{"compound": "non-crystalline InGaZnO₄", "system": "O atom (bonded to 2 Ga and 1 Zn at 1.81 to 2.08 Å), quenched sample no. 5, free of defects", "method": "HSE06 on r²SCAN geometries", "remark": "such values missed their lab check; a learned potential made the glass", "nuclear quadrupole coupling constant C_Q of ¹⁷O [MHz]": 3.56}